Formula  System  Method  Remark  Thermochemical threshold at 0 K [eV]
gas-phase dissociative ionization e⁻ + BMeBr2 → BMeBr⁺ + Br + 2 e⁻  -  r2SCAN-D4//ωB97X-D3(BJ)  not checked against measurements  11.02
gas-phase dissociative electron attachment e⁻ + SnH2(NMe2)2 → SnH2(NMe2) + NMe2⁻  -  r2SCAN-D4//ωB97X-D3(BJ)  not checked against measurements  1.69
neutral loss of NH3 on electron ionization of gaseous HfF2(NH3) (products: HfF2⁺ + NH3 + 2 e⁻)  -  ωB97M-V//ωB97X-D3(BJ)  not checked against measurements; the spin-orbit correction may lower a closed shell slightly too much  8.63
gas-phase dissociative electron attachment e⁻ + P(vinyl) → P⁻ + C2H3  -  ωB97M-V//ωB97X-D3(BJ)  not checked against measurements  2.98
gas-phase dissociative electron attachment e⁻ + InCl2(OSiMe3) → InCl(OSiMe3)⁻ + Cl  -  B2GP-PLYP-D3(BJ)//ωB97X-D3(BJ)  not checked against measurements  0.44
gas-phase ion-pair formation e⁻ + SnH2Me2 → SnHMe2⁺ + H⁻ + e⁻  -  PBE0-D3(BJ)//ωB97X-D3(BJ)  not checked against measurements  9.20
gas-phase dissociative ionization e⁻ + Hf(MeCp)2Me(OMe) → Hf(MeCp)2Me + OCH3⁺ (rearranged) + 2 e⁻  -  B2GP-PLYP-D3(BJ)//ωB97X-D3(BJ)  not checked against measurements  11.91
gas-phase ion-pair formation e⁻ + InCl2(OPh) → InCl(OPh)⁺ (rearranged) + Cl⁻ + e⁻  -  ωB97M-V//ωB97X-D3(BJ)  not checked against measurements  7.54
dissociative electron ionisation of an isolated NbO2Cl molecule into NbO2⁺, atomic chlorine and 2 outgoing electrons  -  PBE0-D3(BJ)//ωB97X-D3(BJ)  not checked against measurements  12.56
the gas-phase dissociative ionization e⁻ + C6F14 → CF3CF2CFCF2CF2CF3 + F⁺ + 2 e⁻  parent molecule: perfluorohexane  B2GP-PLYP-D3(BJ)//ωB97X-D3(BJ)  this method's mean absolute error is over its lab check's limit  22.08
gas-phase ion-pair formation e⁻ + Ru(allyl)Cl(CO)3 → RuCl(CO)3⁻ + allyl⁺ + e⁻  -  PBE0-D3(BJ)//ωB97X-D3(BJ)  not checked against measurements  7.89
the gas-phase dissociative electron attachment e⁻ + WF5(OEt) → WF5 + OEt⁻  -  B2GP-PLYP-D3(BJ)//ωB97X-D3(BJ)  not checked against measurements  2.50
gas-phase dissociative ionization e⁻ + Ta(NEtMe) → Ta⁺ + NEtMe + 2 e⁻  -  r2SCAN-D4//ωB97X-D3(BJ)  not checked against measurements; an atom's spin-orbit lowering may be too small  10.92
process e⁻ + CoO(OH)2 → CoO(OH) + OH⁻ (dissociative attachment, gas phase)  -  B2GP-PLYP-D3(BJ)//ωB97X-D3(BJ)  not checked against measurements; the double hybrid and the other functionals disagree  -0.41
gas-phase dissociative ionization e⁻ + BH2(iPr) → BH(iPr) + H⁺ + 2 e⁻  -  B2GP-PLYP-D3(BJ)//ωB97X-D3(BJ)  not checked against measurements  17.94
gas-phase dissociative ionization e⁻ + NiCp → Ni + Cp⁺ + 2 e⁻  -  B2GP-PLYP-D3(BJ)//ωB97X-D3(BJ)  not checked against measurements  11.07
the gas-phase dissociative ionization e⁻ + SnClBr → SnCl⁺ + Br + 2 e⁻  -  CCSD(T)//ωB97X-D3(BJ)  not checked against measurements  10.49
gas-phase dissociative ionization e⁻ + Ti(vinyl)4 → Ti(vinyl)3⁺ + C2H3 + 2 e⁻  -  PBE0-D3(BJ)//ωB97X-D3(BJ)  not checked against measurements  8.70
gas-phase dissociative ionization e⁻ + As(vinyl)2 → As(vinyl) + C2H3⁺ + 2 e⁻  -  r2SCAN-D4//ωB97X-D3(BJ)  not checked against measurements  11.72
the gas-phase dissociative ionization e⁻ + TiOCl2 → TiCl2 + O⁺ + 2 e⁻  -  r2SCAN-D4//ωB97X-D3(BJ)  not checked against measurements  20.54
gas-phase dissociative ionization e⁻ + Sn(allyl)Cl3 → SnCl3 + allyl⁺ + 2 e⁻  -  B2GP-PLYP-D3(BJ)//ωB97X-D3(BJ)  not checked against measurements  10.25
the gas-phase dissociative ionization e⁻ + SbBr2(NH2) → SbBr(NH2)⁺ + Br + 2 e⁻  -  ωB97M-V//ωB97X-D3(BJ)  not checked against measurements  10.06
gas-phase ion-pair formation e⁻ + LaHEt2 → LaEt2⁺ + H⁻ + e⁻  -  B2GP-PLYP-D3(BJ)//ωB97X-D3(BJ)  not checked against measurements  7.03
gas-phase dissociative electron attachment e⁻ + BH(NMe2)2 → B(NMe2)2⁻ + H  -  ωB97M-V//ωB97X-D3(BJ)  not checked against measurements  4.58